Relaxed structures from a DFT study of atomic Cl adsorbed on Si-terminated CoSi2(111) precovered with 5.4 CH3 per nm²

They can include metastable forms and reference structures, such as a clean host or a free molecule. Learned potentials proposed many of the starting structures, and made any amorphous part.

A slab (C6ClCo36H18Si72), relaxed in rev-vdW-DF2 with the first 54 atoms held:
133
Lattice="11.3475 0 0 -5.6737 9.8272 0 0 0 25" pbc="T T F"
Si 0 2.184 6
Si 3.783 2.184 6
Si 7.565 2.184 6
Si -1.891 5.46 6
Si 1.891 5.46 6
Si 5.674 5.46 6
Si -3.782 8.735 6
Si 0 8.735 6
Si 3.783 8.735 6
Co 1.891 1.092 6.772
Co 5.674 1.092 6.772
Co 9.456 1.092 6.772
Co 0 4.368 6.772
Co 3.783 4.368 6.772
Co 7.565 4.368 6.772
Co -1.891 7.643 6.772
Co 1.891 7.643 6.772
Co 5.674 7.643 6.772
Si 0 0 7.544
Si 3.783 0 7.544
Si 7.565 0 7.544
Si -1.891 3.276 7.544
Si 1.891 3.276 7.544
Si 5.674 3.276 7.544
Si -3.783 6.552 7.544
Si 0 6.552 7.544
Si 3.783 6.552 7.544
Si 1.891 1.092 9.088
Si 5.674 1.092 9.088
Si 9.456 1.092 9.088
Si 0 4.368 9.088
Si 3.783 4.368 9.088
Si 7.565 4.368 9.088
Si -1.891 7.643 9.088
Si 1.891 7.643 9.088
Si 5.674 7.643 9.088
Co 0 0 9.861
Co 3.783 0 9.861
Co 7.565 0 9.861
Co -1.891 3.276 9.861
Co 1.891 3.276 9.861
Co 5.674 3.276 9.861
Co -3.783 6.552 9.861
Co 0 6.552 9.861
Co 3.783 6.552 9.861
Si 0 2.184 10.633
Si 3.783 2.184 10.633
Si 7.565 2.184 10.633
Si -1.891 5.46 10.633
Si 1.891 5.46 10.633
Si 5.674 5.46 10.633
Si -3.782 8.735 10.633
Si 0 8.735 10.633
Si 3.783 8.735 10.633
Si 1.891 3.258 12.136
Si 5.672 3.257 12.148
Si 9.449 3.254 12.137
Si 0.002 6.536 12.136
Si 3.773 6.53 12.137
Si 7.558 6.531 12.137
Si -1.895 9.81 12.136
Si 1.883 9.804 12.137
Si 5.669 9.807 12.143
Co -0.016 2.161 13.014
Co 3.768 2.161 13.012
Co 7.555 2.155 13.025
Co -1.912 5.432 12.994
Co 1.879 5.433 13.029
Co 5.657 5.441 13.022
Co -3.797 8.71 13.015
Co -0.019 8.715 13.028
Co 3.76 8.707 13.012
Si 1.891 1.079 13.539
Si 9.457 1.07 13.544
Si -0.011 4.362 13.527
Si 7.565 4.355 13.547
Si -1.891 7.618 13.529
Si 1.881 7.626 13.549
Si 5.666 7.635 13.542
Si 5.668 1.079 13.553
Si 3.781 4.351 13.556
Si 0.718 2.619 15.264
Si 4.47 2.564 15.277
Si 8.31 2.563 15.277
Si -1.194 5.843 15.285
Si 2.624 5.853 15.311
Si 6.388 5.888 15.274
Si -3.029 9.112 15.266
Si 0.722 9.148 15.307
Si 4.477 9.118 15.268
Co 2.599 1.481 15.636
Co 6.41 1.512 15.646
Co 10.21 1.493 15.64
Co 0.734 4.792 15.597
Co 8.276 4.761 15.642
Co -1.14 8.038 15.6
Co 2.614 8.043 15.619
Co 6.416 8.069 15.633
Co 4.527 4.768 15.654
Si 0.723 0.398 16.444
Si 6.394 3.674 16.45
Si 4.514 0.395 16.635
Si 8.302 0.4 16.64
Si -1.147 3.689 16.631
Si 2.611 3.685 16.636
Si -3.04 6.962 16.63
Si 0.731 6.957 16.574
Si 4.513 6.965 16.64
C 4.466 0.396 18.526
C 8.286 0.403 18.532
C 2.588 3.633 18.527
C -1.195 3.652 18.523
C -3.092 6.934 18.522
C 4.516 6.948 18.532
Cl 0.71 6.938 18.718
H 3.449 0.166 18.88
H 9.29 0.165 18.915
H 4.754 1.386 18.909
H 7.989 1.393 18.909
H -0.502 2.888 18.906
H 1.883 2.864 18.877
H 3.59 3.388 18.91
H 9.136 3.413 18.87
H -0.903 4.631 18.93
H 2.277 4.607 18.933
H 5.228 6.198 18.905
H 7.545 6.17 18.87
H -2.096 6.701 18.925
H 3.512 6.708 18.912
H -3.41 7.914 18.909
H 4.809 7.937 18.916
H -0.517 9.468 18.928
H 1.906 9.477 18.91

A slab (C6ClCo36H18Si72), relaxed in rev-vdW-DF2 with the first 54 atoms held:
133
Lattice="11.3475 0 0 -5.6737 9.8272 0 0 0 25" pbc="T T F"
Si 0 2.184 6
Si 3.783 2.184 6
Si 7.565 2.184 6
Si -1.891 5.46 6
Si 1.891 5.46 6
Si 5.674 5.46 6
Si -3.782 8.735 6
Si 0 8.735 6
Si 3.783 8.735 6
Co 1.891 1.092 6.772
Co 5.674 1.092 6.772
Co 9.456 1.092 6.772
Co 0 4.368 6.772
Co 3.783 4.368 6.772
Co 7.565 4.368 6.772
Co -1.891 7.643 6.772
Co 1.891 7.643 6.772
Co 5.674 7.643 6.772
Si 0 0 7.544
Si 3.783 0 7.544
Si 7.565 0 7.544
Si -1.891 3.276 7.544
Si 1.891 3.276 7.544
Si 5.674 3.276 7.544
Si -3.783 6.552 7.544
Si 0 6.552 7.544
Si 3.783 6.552 7.544
Si 1.891 1.092 9.088
Si 5.674 1.092 9.088
Si 9.456 1.092 9.088
Si 0 4.368 9.088
Si 3.783 4.368 9.088
Si 7.565 4.368 9.088
Si -1.891 7.643 9.088
Si 1.891 7.643 9.088
Si 5.674 7.643 9.088
Co 0 0 9.861
Co 3.783 0 9.861
Co 7.565 0 9.861
Co -1.891 3.276 9.861
Co 1.891 3.276 9.861
Co 5.674 3.276 9.861
Co -3.783 6.552 9.861
Co 0 6.552 9.861
Co 3.783 6.552 9.861
Si 0 2.184 10.633
Si 3.783 2.184 10.633
Si 7.565 2.184 10.633
Si -1.891 5.46 10.633
Si 1.891 5.46 10.633
Si 5.674 5.46 10.633
Si -3.782 8.735 10.633
Si 0 8.735 10.633
Si 3.783 8.735 10.633
Si -1.874 3.266 12.137
Si 1.913 3.264 12.147
Si 5.697 3.262 12.148
Si -3.76 6.538 12.14
Si 0.012 6.544 12.139
Si 3.807 6.537 12.139
Si -5.649 9.812 12.135
Si -1.863 9.81 12.137
Si 1.911 9.815 12.134
Co 0.024 2.169 13.017
Co 3.806 2.167 13.019
Co 7.592 2.167 13.023
Co -1.873 5.444 13.021
Co 1.914 5.447 13.001
Co 5.694 5.443 13.027
Co -3.747 8.72 13.017
Co 0.029 8.725 13.03
Co 3.816 8.717 13.009
Si 1.893 1.077 13.536
Si 9.462 1.077 13.523
Si 0.001 4.373 13.535
Si -1.879 7.636 13.548
Si 1.903 7.641 13.522
Si 5.69 7.644 13.533
Si 5.683 1.084 13.551
Si 3.782 4.369 13.556
Si 7.574 4.366 13.554
Si -0.736 2.59 15.244
Si 3.07 2.554 15.231
Si 6.883 2.578 15.27
Si -2.584 5.865 15.321
Si 1.208 5.89 15.265
Si 4.974 5.902 15.277
Si -4.477 9.135 15.292
Si -0.705 9.141 15.317
Si 3.064 9.133 15.283
Co 1.143 1.516 15.641
Co 8.739 1.495 15.606
Co -0.696 4.778 15.644
Co -2.611 8.064 15.62
Co 1.168 8.064 15.599
Co 4.947 8.083 15.607
Co 4.955 1.516 15.657
Co 3.07 4.762 15.69
Co 6.833 4.781 15.657
Si 1.171 3.679 16.46
Si 4.973 3.678 16.464
Si 3.048 0.417 16.644
Si 10.607 0.418 16.584
Si 8.729 3.681 16.64
Si -0.724 6.981 16.642
Si 3.064 6.987 16.636
Si 6.839 6.985 16.645
Si 6.845 0.413 16.65
C 6.867 0.405 18.546
C 3.06 0.531 18.532
C 8.749 3.638 18.53
C -0.68 6.927 18.538
C 3.145 6.876 18.523
C 6.864 6.958 18.541
Cl 10.658 0.434 18.718
H 2.977 1.591 18.819
H 4.104 6.427 18.817
H 3.997 0.133 18.948
H 7.903 0.347 18.913
H 6.406 1.328 18.929
H 7.952 2.974 18.894
H -1.634 3.257 18.896
H 8.573 4.641 18.942
H -1.262 6.075 18.913
H 6.332 6.073 18.92
H 2.34 6.23 18.903
H 0.355 6.812 18.891
H -3.449 6.93 18.912
H 6.377 7.863 18.932
H 0.633 9.373 18.938
H -1.095 7.851 18.966
H 3.072 7.872 18.984
H -3.465 9.812 18.963

A slab (C6ClCo36H18Si72), relaxed in rev-vdW-DF2 with the first 54 atoms held:
133
Lattice="11.3475 0 0 -5.6737 9.8272 0 0 0 25" pbc="T T F"
Si 0 2.184 6
Si 3.783 2.184 6
Si 7.565 2.184 6
Si -1.891 5.46 6
Si 1.891 5.46 6
Si 5.674 5.46 6
Si -3.782 8.735 6
Si 0 8.735 6
Si 3.783 8.735 6
Co 1.891 1.092 6.772
Co 5.674 1.092 6.772
Co 9.456 1.092 6.772
Co 0 4.368 6.772
Co 3.783 4.368 6.772
Co 7.565 4.368 6.772
Co -1.891 7.643 6.772
Co 1.891 7.643 6.772
Co 5.674 7.643 6.772
Si 0 0 7.544
Si 3.783 0 7.544
Si 7.565 0 7.544
Si -1.891 3.276 7.544
Si 1.891 3.276 7.544
Si 5.674 3.276 7.544
Si -3.783 6.552 7.544
Si 0 6.552 7.544
Si 3.783 6.552 7.544
Si 1.891 1.092 9.088
Si 5.674 1.092 9.088
Si 9.456 1.092 9.088
Si 0 4.368 9.088
Si 3.783 4.368 9.088
Si 7.565 4.368 9.088
Si -1.891 7.643 9.088
Si 1.891 7.643 9.088
Si 5.674 7.643 9.088
Co 0 0 9.861
Co 3.783 0 9.861
Co 7.565 0 9.861
Co -1.891 3.276 9.861
Co 1.891 3.276 9.861
Co 5.674 3.276 9.861
Co -3.783 6.552 9.861
Co 0 6.552 9.861
Co 3.783 6.552 9.861
Si 0 2.184 10.633
Si 3.783 2.184 10.633
Si 7.565 2.184 10.633
Si -1.891 5.46 10.633
Si 1.891 5.46 10.633
Si 5.674 5.46 10.633
Si -3.782 8.735 10.633
Si 0 8.735 10.633
Si 3.783 8.735 10.633
Si 1.89 3.257 12.148
Si 5.666 3.254 12.137
Si 9.456 3.258 12.136
Si -0.01 6.53 12.137
Si 3.775 6.531 12.137
Si 7.567 6.535 12.136
Si -1.9 9.803 12.137
Si 1.887 9.807 12.143
Si 5.67 9.81 12.136
Co -0.015 2.16 13.012
Co 3.772 2.155 13.025
Co 7.549 2.161 13.013
Co -1.904 5.433 13.029
Co 1.874 5.441 13.021
Co 5.652 5.432 12.994
Co -3.801 8.715 13.028
Co -0.023 8.707 13.012
Co 3.768 8.71 13.014
Si 5.675 1.07 13.545
Si 9.456 1.079 13.539
Si 3.782 4.355 13.547
Si 7.554 4.361 13.528
Si -1.902 7.626 13.549
Si 1.883 7.634 13.542
Si 5.673 7.617 13.529
Si 1.885 1.079 13.553
Si -0.002 4.35 13.556
Si 0.686 2.563 15.277
Si 4.527 2.563 15.277
Si 8.282 2.618 15.265
Si 6.37 5.843 15.285
Si -1.159 5.853 15.311
Si 2.604 5.887 15.274
Si -3.061 9.147 15.307
Si 0.694 9.118 15.269
Si 4.535 9.111 15.266
Co 2.627 1.511 15.646
Co 6.427 1.493 15.64
Co 10.163 1.48 15.635
Co 4.493 4.76 15.642
Co 8.298 4.792 15.597
Co -1.169 8.043 15.619
Co 6.424 8.037 15.6
Co 2.632 8.068 15.633
Co 0.744 4.767 15.654
Si 8.287 0.398 16.445
Si 2.61 3.673 16.451
Si 0.73 0.394 16.635
Si 4.519 0.4 16.64
Si -1.172 3.684 16.637
Si 6.417 3.688 16.632
Si -3.052 6.956 16.575
Si 0.73 6.965 16.64
Si 4.525 6.961 16.631
C 0.682 0.393 18.527
C 4.501 0.405 18.534
C -1.197 3.628 18.529
C 6.368 3.652 18.524
C 0.732 6.945 18.532
C 4.472 6.935 18.524
Cl -3.07 6.936 18.719
H 11.018 0.14 18.88
H 5.511 0.197 18.918
H 0.948 1.39 18.91
H 4.175 1.386 18.908
H 9.468 2.837 18.876
H 7.08 2.906 18.908
H -0.188 3.413 18.912
H 5.358 3.386 18.869
H -1.536 4.591 18.937
H 6.635 4.638 18.93
H 3.79 6.145 18.872
H 1.47 6.22 18.904
H -0.262 6.668 18.911
H 5.476 6.739 18.928
H 0.989 7.942 18.919
H 4.117 7.903 18.908
H -4.283 9.482 18.928
H -1.858 9.46 18.911

A slab (C6ClCo36H18Si72), relaxed in rev-vdW-DF2 with the first 54 atoms held:
133
Lattice="11.3475 0 0 -5.6737 9.8272 0 0 0 25" pbc="T T F"
Si 0 2.184 6
Si 3.783 2.184 6
Si 7.565 2.184 6
Si -1.891 5.46 6
Si 1.891 5.46 6
Si 5.674 5.46 6
Si -3.782 8.735 6
Si 0 8.735 6
Si 3.783 8.735 6
Co 1.891 1.092 6.772
Co 5.674 1.092 6.772
Co 9.456 1.092 6.772
Co 0 4.368 6.772
Co 3.783 4.368 6.772
Co 7.565 4.368 6.772
Co -1.891 7.643 6.772
Co 1.891 7.643 6.772
Co 5.674 7.643 6.772
Si 0 0 7.544
Si 3.783 0 7.544
Si 7.565 0 7.544
Si -1.891 3.276 7.544
Si 1.891 3.276 7.544
Si 5.674 3.276 7.544
Si -3.783 6.552 7.544
Si 0 6.552 7.544
Si 3.783 6.552 7.544
Si 1.891 1.092 9.088
Si 5.674 1.092 9.088
Si 9.456 1.092 9.088
Si 0 4.368 9.088
Si 3.783 4.368 9.088
Si 7.565 4.368 9.088
Si -1.891 7.643 9.088
Si 1.891 7.643 9.088
Si 5.674 7.643 9.088
Co 0 0 9.861
Co 3.783 0 9.861
Co 7.565 0 9.861
Co -1.891 3.276 9.861
Co 1.891 3.276 9.861
Co 5.674 3.276 9.861
Co -3.783 6.552 9.861
Co 0 6.552 9.861
Co 3.783 6.552 9.861
Si 0 2.184 10.633
Si 3.783 2.184 10.633
Si 7.565 2.184 10.633
Si -1.891 5.46 10.633
Si 1.891 5.46 10.633
Si 5.674 5.46 10.633
Si -3.782 8.735 10.633
Si 0 8.735 10.633
Si 3.783 8.735 10.633
Si -1.869 3.263 12.138
Si 1.911 3.265 12.149
Si 5.69 3.266 12.138
Si -3.767 6.541 12.136
Si 0.021 6.537 12.138
Si 3.81 6.536 12.138
Si -5.647 9.811 12.138
Si -1.871 9.818 12.137
Si 1.915 9.815 12.144
Co 0.019 2.167 13.025
Co 3.803 2.17 13.018
Co 7.588 2.169 13.012
Co -1.864 5.442 13
Co 1.917 5.45 13.023
Co 5.697 5.443 13.032
Co -3.751 8.722 13.023
Co 0.027 8.722 13.015
Co 3.816 8.716 13.018
Si 5.675 1.092 13.536
Si 9.458 1.083 13.541
Si 0.002 4.369 13.542
Si 7.577 4.37 13.528
Si -1.885 7.628 13.524
Si 1.901 7.642 13.535
Si 5.69 7.636 13.542
Si 1.897 1.086 13.551
Si 3.791 4.364 13.556
Si -0.73 2.584 15.26
Si 3.106 2.571 15.276
Si 6.869 2.621 15.261
Si -2.584 5.856 15.303
Si 1.194 5.895 15.269
Si 4.97 5.873 15.318
Si -4.475 9.136 15.297
Si -0.732 9.122 15.258
Si 3.088 9.122 15.252
Co 4.979 1.492 15.646
Co -0.701 4.776 15.647
Co 6.843 4.793 15.605
Co -2.615 8.05 15.601
Co 1.163 8.079 15.639
Co 4.956 8.072 15.616
Co 1.158 1.514 15.657
Co 8.723 1.495 15.653
Co 3.052 4.78 15.66
Si 6.849 0.41 16.462
Si 1.18 3.685 16.459
Si 3.053 0.406 16.642
Si 10.619 0.408 16.593
Si 4.957 3.697 16.638
Si 8.722 3.698 16.639
Si -0.73 6.974 16.632
Si 3.068 6.983 16.643
Si 6.839 6.974 16.648
C 3.074 0.411 18.536
C 4.939 3.623 18.53
C 8.788 3.624 18.529
C -0.611 6.926 18.521
C 3.109 6.992 18.536
C 6.876 6.989 18.546
Cl 10.641 0.43 18.721
H 0.299 6.382 18.814
H 4.091 0.22 18.912
H 2.736 1.389 18.908
H 8.086 2.861 18.9
H 4.031 3.104 18.867
H 5.815 3.075 18.907
H -1.548 3.342 18.857
H 2.437 6.224 18.945
H 4.128 6.792 18.896
H -3.436 7.049 18.907
H -0.557 7.945 18.934
H 6.327 7.865 18.921
H 2.805 7.982 18.909
H -3.283 9.474 18.931
H 4.934 4.632 18.964
H 8.524 4.596 18.969
H 6.42 6.079 18.957
H -1.47 6.403 18.963

A slab (C6Co36H18Si72), relaxed in rev-vdW-DF2 with the first 54 atoms held:
132
Lattice="11.3475 0 0 -5.6737 9.8272 0 0 0 25" pbc="T T F"
Si 0 2.184 6
Si 3.783 2.184 6
Si 7.565 2.184 6
Si -1.891 5.46 6
Si 1.891 5.46 6
Si 5.674 5.46 6
Si -3.782 8.735 6
Si 0 8.735 6
Si 3.783 8.735 6
Co 1.891 1.092 6.772
Co 5.674 1.092 6.772
Co 9.456 1.092 6.772
Co 0 4.368 6.772
Co 3.783 4.368 6.772
Co 7.565 4.368 6.772
Co -1.891 7.643 6.772
Co 1.891 7.643 6.772
Co 5.674 7.643 6.772
Si 0 0 7.544
Si 3.783 0 7.544
Si 7.565 0 7.544
Si -1.891 3.276 7.544
Si 1.891 3.276 7.544
Si 5.674 3.276 7.544
Si -3.783 6.552 7.544
Si 0 6.552 7.544
Si 3.783 6.552 7.544
Si 1.891 1.092 9.088
Si 5.674 1.092 9.088
Si 9.456 1.092 9.088
Si 0 4.368 9.088
Si 3.783 4.368 9.088
Si 7.565 4.368 9.088
Si -1.891 7.643 9.088
Si 1.891 7.643 9.088
Si 5.674 7.643 9.088
Co 0 0 9.861
Co 3.783 0 9.861
Co 7.565 0 9.861
Co -1.891 3.276 9.861
Co 1.891 3.276 9.861
Co 5.674 3.276 9.861
Co -3.783 6.552 9.861
Co 0 6.552 9.861
Co 3.783 6.552 9.861
Si 0 2.184 10.633
Si 3.783 2.184 10.633
Si 7.565 2.184 10.633
Si -1.891 5.46 10.633
Si 1.891 5.46 10.633
Si 5.674 5.46 10.633
Si -3.782 8.735 10.633
Si 0 8.735 10.633
Si 3.783 8.735 10.633
Si -1.882 3.27 12.133
Si 1.92 3.26 12.147
Si 5.692 3.264 12.15
Si -3.761 6.54 12.141
Si 0.01 6.544 12.135
Si 3.813 6.533 12.139
Si -5.643 9.809 12.145
Si -1.865 9.811 12.138
Si 1.907 9.818 12.133
Co 0.024 2.17 12.991
Co 3.804 2.163 13.029
Co 7.59 2.167 13.016
Co -1.869 5.444 13.02
Co 1.921 5.441 12.989
Co 5.697 5.445 13.038
Co -3.747 8.722 13.033
Co 0.033 8.721 13.028
Co 3.818 8.716 13
Si 9.46 1.081 13.514
Si 0.008 4.372 13.519
Si -1.875 7.635 13.543
Si 1.905 7.633 13.507
Si 1.889 1.083 13.561
Si 5.684 1.083 13.551
Si 3.784 4.366 13.565
Si 7.577 4.364 13.554
Si 5.689 7.641 13.552
Si 3.096 2.542 15.248
Si -0.699 2.589 15.205
Si 1.232 5.873 15.248
Si 3.075 9.107 15.242
Si 6.912 2.562 15.27
Si -2.562 5.853 15.316
Si 4.996 5.882 15.287
Si -4.447 9.121 15.283
Si -0.683 9.129 15.314
Co 8.778 1.476 15.629
Co -0.673 4.766 15.635
Co 1.187 8.046 15.591
Co -2.586 8.05 15.624
Co 1.171 1.502 15.714
Co 4.983 1.5 15.668
Co 3.091 4.747 15.707
Co 6.861 4.766 15.667
Co 4.968 8.069 15.661
Si 10.642 0.396 16.464
Si 1.193 3.678 16.468
Si 5.003 3.661 16.471
Si 6.874 0.387 16.632
Si 8.765 3.671 16.622
Si -0.694 6.963 16.631
Si 3.075 6.965 16.626
Si 6.878 6.963 16.641
Si 3.089 0.394 16.651
C 6.941 0.376 18.531
C 3.084 0.508 18.543
C 8.814 3.585 18.514
C -0.651 6.904 18.528
C 3.168 6.87 18.517
C 6.891 6.959 18.542
H 3.01 1.569 18.827
H -1.568 3.171 18.846
H 4.129 6.423 18.807
H 7.985 0.291 18.871
H 6.515 1.308 18.931
H 8.006 2.937 18.88
H -1.309 6.11 18.904
H 6.327 6.099 18.933
H 2.367 6.227 18.911
H 0.368 6.691 18.878
H -3.427 6.903 18.922
H 6.431 7.886 18.918
H 0.698 9.355 18.937
H 4.006 0.097 18.977
H 8.681 4.581 18.959
H -0.978 7.861 18.958
H 3.093 7.869 18.97
H -3.455 9.797 18.959
